Computed values

CV2 (P-3m1), -2.4% uniaxial strain parallel to [11-20]
functional: r2SCAN
a-axis length: 2.878 Å
unit-cell parameter c: 4.519 Å
ρ: 5.935 g/cm^3
nearest-neighbor distance averaged over all atoms: 2.001 Å
minimum first-shell distance around V: 2.001 Å
d_max from V to its first coordination shell: 2.030 Å
expt.: unstrained CV2 (Mo2C type, P-3m1): density = 5.75 g/cm³ (x-ray); unstrained CV2 (Mo2C type, pseudohexagonal, P-3m1): a = 2.906, c = 4.597 Å

LuBiO3 (R-3), external pressure of 2 GPa
functional: PET-OMAD-S (machine-learned potential)
volume: 14.5 Å3/atom